DFT results

1. MnCoPtAl [F-43m], pair: Co Pt: a learned potential ML-potential energy change for the most favourable interchange of two atoms (ML-relaxed cells, not DFT-relaxed) 0.32 eV, energy above the parent crystal of the most favorable other chemical ordering, from a machine-learning interatomic potential in cells optimized by it and not by DFT (smallest cells, or any if clearly below the parent) 14 meV/atom
2. As1 Co2 O8 V1 [#38]: r2SCAN+U net magnetization 0.00 μB/atom
3. ytterbium tantalate [#15], U: 5, valence: 3: r2SCAN+U, with Yb³⁺ and U = 5 eV energy position of the topmost occupied 4f state from r²SCAN+U -2.8 eV, lowest-lying empty 4f level position calculated with r2SCAN + Hubbard U 3.1 eV
4. LuAlSe3 [Pnma]: HSE06 calculated energy gap 2.76 eV
5. La2CuO4 [Cmce]: r2SCAN calculated minimum vertical gap between the valence and conduction bands 1.00 eV
6. Li2ScCu2Al [P4mm]: PBE formation energy per atom -0.22 eV atom⁻¹
7. CeOsSi2 [Immm]: PBE formation energy per atom -0.63 eV atom⁻¹
8. O6 Pa1 Ra2 Ti1 [#225]: r2SCAN net magnetization 0.00 μB/atom